compound & space group & system & theory & remark & result \\
\hline
bixbyite Y2O3 & - & Fe_Y center, Y site, CN = 6 (O), d_avg = 2.28 Å, M = 5 μB (q = 0), 4 μB (q = -1) & HISS & such values missed their lab check & emission width at 0 K (electron capture at charge 0) 0.64 eV \\
ordered Hf0.5Zr0.5O2 & Pc & Rh_Hf center, net spin moment: 1 μB for charge 0, 0 μB for charge -1 & HISS & the host also self-traps holes; such values missed their lab check & emission width at 0 K (hole capture at charge -1) 0.53 eV \\
monoclinic ZrO2 & P21/c & interstitial Zr, net spin 0 μB at charge +4 and 1 μB at charge +3 & HISS & an unsure charge correction; such values missed their lab check & emission width at 0 K (electron capture at charge +4) 0.55 eV \\
4H-SiC & - & (S_C + N_i) complex, h configuration on the C sublattice, M(q = 0) = 1 μ_B, M(q = -1) = 0 μ_B, with the q = 0 state metastable & HISS & one charge is never the lowest (negative U); such values missed their lab check & emission width at 0 K (electron capture at charge 0) 0.56 eV; emission width at 0 K (hole capture at charge -1) 0.42 eV \\
HfSiO4 & I4_1/amd & Sb_Hf center, net spin moment: 0 μB for charge -3, 1 μB for charge -4 & HSE06 & one charge is never the lowest (negative U); such values missed their lab check & emission width at 0 K (hole capture at charge -4) 0.57 eV \\
MgO & - & V_O center, net spin moment: 0 μB for charge +2, 1 μB for charge +1 & HISS & such values missed their lab check & emission width at 0 K (electron capture at charge +2) 0.72 eV; emission width at 0 K (hole capture at charge +1) 0.71 eV \\
monoclinic HfO2 & P21/c & vacancy of O next to a vacancy of O, on the O site with 4 Hf neighbours at a mean 2.20 Å and the O site with 4 Hf neighbours at a mean 2.20 Å, net spin 0 μB at charge 0 and 1 μB at charge -1, in a metastable form at charge 0 & HISS & the host also self-traps holes; such values missed their lab check & emission width at 0 K (hole capture at charge -1) 0.45 eV \\
GaAs & - & (Ga_As + V_As) complex, M_tot = 1 μ_B at q = 0, M_tot = 0 μ_B at q = -1, metastable state at q = -1 & HISS & such values missed their lab check & emission width at 0 K (electron capture at charge 0) 0.14 eV; emission width at 0 K (hole capture at charge -1) 0.13 eV \\